Computed values

formula & case & functional & remark & result \\
\hline
amorphous HfSiO4 & reaction Hf-O + HBr → Hf-Br + H-O of one molecule with one Hf-O bond, at one 2.01 Å bond picked for a low transition state, with the attacked Hf bonded to 6 O, and the leaving O to 1 Si and 1 Hf at an angle of 103° to the bond, in the product & r2SCAN+rVV10 & a learned potential made the glass; other bonds change too; the molecule falls apart with no barrier; the attacked bond doesn't fully break & Hf–O distance for the scissile bond (attacked to departing atom) 2.31 Å; Hf···Br separation of the attacked centre and the guest molecule's Br 2.92 Å; Br–H distance (Br from the molecule, H the transferred atom) 2.21 Å; distance of the transferred hydrogen atom from the leaving oxygen atom 0.98 Å \\
Sn_Ti-doped cubic SrTiO3 (Pm-3m) at 6.25% Ti-site occupancy (1.0×10^21 cm^-3) & periodic array of neutral dopants, at the undoped r2SCAN lattice, no spin-orbit coupling & HSE06 on r2SCAN geometries & not checked against measurements; forms that distort the whole host were lower & doping-induced shift of the lowest level of the split conduction band edge 0.065 eV; lowest-sublevel spectral weight of the split conduction band minimum (CBM) 76 %; shift of the second-lowest split CBM level upon doping 0.390 eV; Bloch spectral weight of the next-to-lowest level of the split CB edge 17 % \\